DFT results

Calculations on copper as a solute on the (110) face of Mo [Im-3m, No. 229] (unreconstructed vicinal (5 4 -1) surface, steps along [1-11], terrace width 11.5 Å, one Cu atom per 8.1 Å of step length) with PBEsol (remark: not checked against measurements) yield a step-edge binding energy E_b (most favourable terrace site to most favourable step site, positive for attraction to the step) of 0.32 eV, a step energy change Δβ per unit length (Cu moved from terrace to step) of -39 meV/Å, a log10 of the step-to-terrace site occupancy ratio (most stable site of each, dilute Boltzmann estimate at 25 °C) of 5.4, a log10 of the step-to-terrace site occupancy ratio (most stable site of each, dilute Boltzmann estimate at 200 °C) of 3.4 and a log10 of the step-to-terrace site occupancy ratio (most stable site of each, dilute Boltzmann estimate at 400 °C) of 2.4. Calculations on the solute Mo on the (0001) surface of Ru [P63/mmc] (unreconstructed, with the B step (close-packed, with a triangular microfacet), on the vicinal (01-19) surface with terraces 10.5 Å wide on average, between A and B steps in turn, one Mo per 8.1 Å of step) with RPBE on rescaled PBEsol geometries (remark: not checked against measurements) yield a step-edge binding energy E_b (most favourable terrace site to most favourable step site, positive for attraction to the step) of 0.19 eV, a step energy change Δβ per unit length (Mo moved from terrace to step) of -23 meV/Å, a log10 of the step-to-terrace site occupancy ratio (most stable site of each, dilute Boltzmann estimate at 25 °C) of 3.2, a log10 of the step-to-terrace site occupancy ratio (most stable site of each, dilute Boltzmann estimate at 200 °C) of 2.0 and a log10 of the step-to-terrace site occupancy ratio (most stable site of each, dilute Boltzmann estimate at 400 °C) of 1.4. With r2SCAN+rVV10 on rescaled PBEsol geometries, we obtain for cadmium as a solute on the (111) face of Ni [Fm-3m, No. 225] (stepped (557) without reconstruction, close-packed A step with fourfold microfacet, 12.0 Å terrace width, 7.3 Å of step per Cd) (remark: not checked against measurements) a step-edge binding energy E_b (most favourable terrace site to most favourable step site, positive for attraction to the step) of 0.44 eV, a step energy change Δβ per unit length (Cd moved from terrace to step) of -60 meV/Å, a log10 of the step-to-terrace site occupancy ratio (most stable site of each, dilute Boltzmann estimate at 25 °C) of 7.4, a log10 of the step-to-terrace site occupancy ratio (most stable site of each, dilute Boltzmann estimate at 200 °C) of 4.7 and a log10 of the step-to-terrace site occupancy ratio (most stable site of each, dilute Boltzmann estimate at 400 °C) of 3.3. With r2SCAN+rVV10 on rescaled PBEsol geometries, we obtain for tin as a solute on the (111) face of Cu [Fm-3m, No. 225] (tin coverage of one atom per 7.6 Å of step, on unreconstructed vicinal (332) with terraces of width 11.7 Å and close-packed B steps exposing triangular microfacets) (remark: not checked against measurements; sensitive to the k-mesh) a step-edge binding energy E_b (most favourable terrace site to most favourable step site, positive for attraction to the step) of 0.25 eV, a step energy change Δβ per unit length (Sn moved from terrace to step) of -33 meV/Å, a log10 of the step-to-terrace site occupancy ratio (most stable site of each, dilute Boltzmann estimate at 25 °C) of 4.2, a log10 of the step-to-terrace site occupancy ratio (most stable site of each, dilute Boltzmann estimate at 200 °C) of 2.7 and a log10 of the step-to-terrace site occupancy ratio (most stable site of each, dilute Boltzmann estimate at 400 °C) of 1.9. With RPBE on rescaled PBEsol geometries, we obtain for adsorbed atomic S on the (111) surface of Pt [Fm-3m] (unreconstructed, with the B step (close-packed, with a triangular microfacet), on the vicinal (332) surface with terraces 12.8 Å wide, one S per 8.3 Å of step) (remark: not checked against measurements) a step-edge binding energy E_b (most favourable terrace site to most favourable step site, positive for attraction to the step) of 0.18 eV, a step energy change Δβ per unit length (S moved from terrace to step) of -21 meV/Å, a log10 of the step-to-terrace site occupancy ratio (most stable site of each, dilute Boltzmann estimate at 25 °C) of 3.1, a log10 of the step-to-terrace site occupancy ratio (most stable site of each, dilute Boltzmann estimate at 200 °C) of 1.9 and a log10 of the step-to-terrace site occupancy ratio (most stable site of each, dilute Boltzmann estimate at 400 °C) of 1.4.